We ran r²SCAN on the (110) surface of SrLa2 (I4/mmm) (7.9 Å film) and found that its workfunction is 2.67 eV. When the PtGeSb (001) surface (P2$_{1}$/c) (5.8 Å film) is calculated with LDA, the workfunction is 4.56 eV.